DFT results

According to PBEsol, Re substituting for Ir in IrO2 in P42/mnm (1 in 8) (remark: doubtful) has a net spin moment of the cell of 0.336 μB.